Calculated properties

1. SiI$_{3}$OCH(CH$_{3}$)$_{2}$* → SiI$_{2}$OCH(CH$_{3}$)$_{2}$* + I* on the Si/Ti-terminated C54-TiSi$_{2}$(131) surface (lattice parameters a < b < c): rev-vdW-DF2 (remark: this method missed its lab check; an adsorbate has partly split; it probably has a faster way to split) barrier height from the adsorbed reactant to the transition state 0.02 eV
2. diamond (C), substitutional antimony dopant, charge 0, spin 1/2, about C3v symmetry, nucleus: C with 4 C at 1.53 to 1.55 Å, 4.39 Å from the atom with the most spin, mean of 3 alike: hybrid DFT (HSE06) (remark: the cell is far too small for this state) ¹³C Fermi contact term a 39.6 MHz, dipolar part of the ¹³C hyperfine interaction, (A∥ − A$_{iso}$)/2 0.46 MHz, local spin population from Voronoi analysis 0.009 electrons, PAW-sphere s spin population of the atom 0.005 electrons, spin-up minus spin-down p occupation in the atom's PAW sphere 0.001 electrons
3. ordered Hf$_{0.5}$Zr$_{0.5}$O$_{2}$ (space group Pc), oxygen monovacancy paired with a lanthanum-on-zirconium substitution, polar orthorhombic phase, Hf and Zr in alternate (001) planes, charge 0, spin 1/2, on the O site with 1 Hf and 2 Zr at a mean 2.11 Å, about C1 symmetry, nucleus: Zr with 6 O at 2.02 to 2.24 Å, 3.58 Å from the atom with the most spin: PBEsol on HSE06 geometries (remark: the isotropic part is numerically unsure by about 3 MHz; the isotropic part lacks core polarization) ⁹¹Zr Fermi contact term A$_{iso}$ -40.1 MHz
4. wurtzite GaN (space group P63mc), Fe on Ga's site next to Li on Ga's site, in its lowest form at each charge: DFT (r2SCAN) (remark: not checked against measurements) P$_{min}$ (q = -1, E$_{F}$ at VBM), lowest principal value of the elastic dipole tensor P$_{ij}$ (P > 0 for expansion) -1.7 eV, elastic dipole P$_{mid}$ (intermediate eigenvalue, positive for outward expansion of the crystal), charge -1, E$_{F}$ = VBM 1.6 eV, maximum eigenvalue of the elastic dipole tensor P$_{ij}$ for q = -1 and E$_{F}$ = E$_{VBM}$ (positive = expansive) 2.6 eV
5. O vacancy decorated with a single H in a-In-Ga-Sn-Zn-O (In:Ga:Sn:Zn = 2:1:1:2), mean value over the sites: r²SCAN + transition-state theory (remark: a learned potential made the glass; not checked against measurements) log10 rate constant (s⁻¹) at 100 °C for M–H → M′–H transfer over the lowest barrier, q = +1 -6.2, log10 rate constant (s⁻¹) at 250 °C for M–H → M′–H transfer over the lowest barrier, q = +1 -0.5, log10 rate constant (s⁻¹) at 400 °C for M–H → M′–H transfer over the lowest barrier, q = +1 2.7
6. initially clean Ag(111) after adsorption of 3.5 N atoms per nm², reaction 1/2 N2(g) → N(surface), 0.86 nm^2 surface supercell: RPBE//r²SCAN+rVV10 (remark: r2SCAN+rVV10 missed its lab check; a rebuilt layer, which a real surface needn't reach) mean differential reaction energy over the range from zero to this coverage 3.22 eV, interval-averaged reaction energy (coverage from 1.2/nm² to the current coverage) 3.17 eV
7. polar Pca2₁ phase of Hf$_{0.5}$Zr$_{0.5}$O$_{2}$ with 3.12 cat.% Be and compensating vacancies on 1.56% of O sites, (111) film, +2% biaxial strain, Zr$_{16}$Hf$_{15}$BeO$_{63}$ SQS cell, homogeneous polarization switching via Pbcm with O crossing the cation planes: r²SCAN+rVV10 transition-state volume per cation 33.77 Å3, calculated VBM–CBM gap (at the transition state) 3.99 eV
8. amorphous SiO$_{2}$ surface with 1.4 free OH/nm², etch step (*O)SiF3 + HF(g) + H2O(g) → *OH + H2O(g) + SiF4(g) (HF breaking the last Si-O back bond, with H2O as the proton's relay; once the site has reacted with 2 HF), four-coordinate Si site, Si-F = 1.56/1.57/1.58 Å and Si-O = 1.59 Å in the initial state, 1.59 Å bond dissociates, 1.45 nm² periodic cell: rev-vdW-DF2//r²SCAN+rVV10 (remark: r2SCAN+rVV10 missed its lab check on barriers; one patch of a glass that a learned potential made; one site of one small amorphous model; the surface is metastable, as it has a lower form) forward barrier from the adsorbed state 0.47 eV, TS energy relative to isolated reactants -0.76 eV, energy barrier for the back reaction from the adsorbed product complex 0.32 eV, effective barrier (largest energy rise from an earlier to a later state along the pathway, including desorption) 1.21 eV
9. ordered AlSb$_{0.5}$As$_{0.5}$ (space group P$\bar{4}$m2), calcium-on-aluminum substitution, ordered phase of the alloy: hybrid DFT (HSE06) (remark: a lower state may be missing; a charge may not be stable; a further charge may be stable; not checked against measurements) most positive thermodynamically stable charge state 1 e
10. glassy As$_{2}$Se$_{3}$, one He atom, TS geometry at one supercell's bottleneck, centred 2.32 Å from the nearest atom of the empty host, with a closest He–As contact of 2.68 Å: r²SCAN+rVV10 (remark: a learned potential made the glass) highest harmonic frequency of the guest (host atoms fixed) 380 cm^-1, 2nd highest harmonic frequency of the guest (host atoms fixed) 300 cm^-1
11. the aqueous equilibrium [Co(C3H4N2)(H2O)5]³⁺ + C3H4N2 ⇌ [Co(C3H4N2)2(H2O)4]³⁺ + H2O, ligand, in any protonation state: imidazole: ωB97M-V/C-PCM//B3LYP-D4 with no outer waters (remark: the same calculation in ωB97M-V/SMD missed its lab check; a species may have a lower form) log stability constant (log₁₀ K) at 25 °C 13.5
12. monoclinic ZrO$_{2}$, chlorine-on-oxygen substitution paired with a carbon-on-oxygen substitution, charge 0, spin 1/2, on the O site with 4 Zr at a mean 2.21 Å and the O site with 3 Zr at a mean 2.09 Å, about C1 symmetry, nucleus: Zr with 6 O at 2.03 to 2.22 Å and 1 Cl at 2.44 Å, 4.71 Å from the atom with the most spin: DD-PBE0 on HSE06 geometries (remark: this charge is never the stable one; the isotropic part is numerically unsure by about 3 MHz; the isotropic part lacks core polarization) ⁹¹Zr Fermi contact term A$_{iso}$ -13.5 MHz
13. V_SiH_3 complex near the SiO$_{2}$/Si(001) interface (model 2), at a depth of 2.7 Å in the Si from interface 1: DFT (r2SCAN) (remark: one site in one model; one charge is only metastable; includes a wider rearrangement of the stack; the same calculation in HSE06 missed its lab check) (0/-1) charge transition level above the Si VBM 0.89 eV
14. nitrogen substituting for oxygen together with added hydrogen near the amorphous Al$_{2}$O$_{3}$/amorphous InGaZnO$_{4}$ interface, 2.7 angstroms inside the Al$_{2}$O$_{3}$ (amorphous) from interface 1: hybrid DFT (HSE06) (remark: one site in one model; includes a wider rearrangement of the stack; an unsure charge correction; its depth differs with its charge; the passivant doesn't stay bonded at the defect; not checked against measurements) detachment energy of hydrogen as a free atom, with the charge state staying at +4 2.96 eV
15. O vacancy near the interface of an amorphous HfO$_{2}$ layer on a MoS$_{2}$ monolayer, 6.1 Å into the amorphous HfO2 from interface 1, total charge +2, reaction: H in the O vacancy + H on a nearby anion → the vacancy + H2: r²SCAN+rVV10 + harmonic transition-state theory (remark: one path at one site in one model; the reactants have a lower arrangement; only H's modes are counted; no tunnelling; not checked against measurements) H/D KIE for the forward step at 125 °C 2.1, H/D KIE for the forward step at 400 °C 1.7
16. amorphous SiOₓ with x = 1.5 (modelled as Si44O66), one Ar atom, at one cell's lowest site, centred 3.26 Å from the nearest atom of the undisturbed glass, closest contact Ar to O 3.27 Å: r²SCAN+rVV10 (remark: not checked against measurements; the glass is a bond-switching model) insertion energy (from the gas phase, negative when bound) -0.24 eV, ΔZPE of dissolution 0.01 eV
17. Mo (space group Im$\bar{3}$m), randomly placed Pt atoms on Mo sites, concentration of 3.0 per 100 host sites: DFT-PBEsol typical nearest-neighbour Pt–Pt separation 5.26 Å, typical d$_{NN}$(Pt→Mo) 2.74 Å, typical nearest-neighbour Mo–Mo separation 2.68 Å
18. alpha-Al$_{2}$O$_{3}$, oxygen self-interstitial paired with a silicon-on-aluminum substitution, charge 0, spin 1/2, about C1 symmetry, nucleus: Si with 6 O at 1.70 to 1.95 Å, part of the defect, 3.72 Å from the atom with the most spin: hybrid DFT (HSE06) (remark: this charge is never the stable one) local spin population from Voronoi analysis 0.004 electrons, PAW-sphere s spin population of the atom 0.001 electrons, spin-up minus spin-down p occupation in the atom's PAW sphere 0.002 electrons, d-orbital spin population in the atom's PAW sphere 0.001 electrons
19. aqueous cleavage of the Si-O bond of Si(CH$_{2}$CH$_{2}$CF$_{3}$)(OH)$_{2}$-OSiH$_{3}$ (a cluster model of a low-k film or a silane's monolayer) by water, 3 additional explicit water molecules, pure water, associative pathway, not the lowest one found: ωB97M-V/C-PCM//B3LYP-D4 (remark: this method missed its lab check) effective activation Gibbs energy at 25 °C (maximum rise above the lowest preceding minimum, reactants included) 109.3 kJ/mol
20. H$_{2}$O* → OH* + H* on Rh(111) at a MeCp precoverage of 1.9 nm⁻², cell cross-section 1.57 nm^2: optB88-vdW//rev-vdW-DF2 (remark: the same calculation in rev-vdW-DF2 missed its lab check on clean surfaces' barriers; it binds differently on the clean surface; the clean surface's cell may differ in width) TS energy shift, covered minus clean surface, gas-referenced -0.10 eV
21. rutile TiO2 (space group P42/mnm), Rh on Ti's site, net spin 2 μB at charge +1 and 1 μB at charge 0, in a metastable form at charge +1 and 0: hybrid DFT (HSE06) (remark: depends on the cell's size) offset ΔQ of the potential energy curve minima for charge states +1 and 0 2.08 amu^½ Å, peak atomic displacement for the +1/0 charge-state pair 0.11 Å
22. InGaZnO4 (space group P2/m), Sn on Ga's site next to a vacancy of Zn, with its cations ordered, net spin 1 μB at charge +2 and 0 μB at charge +1: DFT (r2SCAN) (remark: one charge is never the lowest (negative U); from an extrapolated curve; such barriers missed their lab check, and real ones can be far lower) electron capture barrier E$_{b}$ (classical, CCD, initial charge state q = +2) 0.03 eV, Marcus barrier height for electron trapping at the defect with charge +2 0.08 eV, ΔE$_{b}$ for hole capture, q = +1 (classical, from potential energy curves along the configuration coordinate) 0.22 eV, Marcus barrier for valence-band hole capture by the +1 charge state 0.25 eV
23. Si$_{2}$ON$_{2}$ (space group Cmc2$_{1}$), molybdenum-on-silicon substitution: DD-RSH-CAM (remark: less sure for a partly filled d or f shell; the host's gap may be too wide) (-/4-) transition level above the valence band 6.82 eV, (-/4-) transition level below the conduction band 1.31 eV
24. gas-phase reaction SiH$_{2}$Cl$_{2}$ + CH$_{3}$SH → SiHCl$_{2}$SCH$_{3}$ + H$_{2}$: ωB97X-D3(BJ) ΔS‡ (298 K, 1 bar, singlet path, vs. separated reactants) -160.1 J/(mol K), ZPVE term in the enthalpy barrier for the singlet channel with respect to infinitely separated reactants -3.6 kJ/mol